{"compound": "InAlO3", "space_group": "P63/mmc", "system": "Mg on Al's site", "method": "r2SCAN with HSE06 band edges", "remark": "further charges may be stable", "transition level above valence band (0/-1) [eV]": 1.41, "transition level below conduction band (0/-1) [eV]": 2.65}
{"compound": "Al4SrO7", "space_group": "C2/c", "system": "C_O defect, Wyckoff site 8f, x = 0.19, y = 0.45, z = 0.1", "method": "r2SCAN with HSE06 band edges", "transition level above valence band (-1/-2) [eV]": 4.44, "transition level below conduction band (-1/-2) [eV]": 1.11}